Calculated properties

With DFT (r2SCAN), we obtain for an O atom (bonded to 2 Ga and 1 Zn; 2.88 Å from the defect) at an O vacancy holding one H (charge +1; as H on metal; the missing O was bonded to 1 Ga and 2 Zn; nearest metals Zn at 2.1 Å, Ga at 2.2 Å, Zn at 2.5 Å, Zn at 3.3 Å and Ga at 3.8 Å) in reduced-density amorphous InGaZnO₄ (ρ = 5.53 g cm⁻³) (remark: not checked against measurements; a learned potential made the glass; includes a lasting rearrangement of the glass; without the cell's charged background, about 0.2 eV higher per unit of positive charge; with the core hole its sign may differ) an O 1s XPS binding energy shift (initial-state approximation) referenced to the mean of all O sites in the defect-free film of -0.37 eV and a change in the atom's initial-state O 1s binding energy on introducing the defect of -0.11 eV.